Computed values

gallium(III) phosphide (GaP), Hg dopant on a Ga site, charge 0, spin 1/2, about Cs symmetry, nucleus: P with 4 Ga at 2.36 Å, 7.84 Å from the atom with the most spin, mean of 2 alike by DD-PBE0 on HSE06 geometries (remark: probably depends on the cell's size; sensitive to the k-mesh; the isotropic part lacks core polarization) => isotropic hfcc a(³¹P) 6.19 MHz, anisotropic part of the ³¹P hyperfine tensor, (A∥ − a_iso)/2 8.92 MHz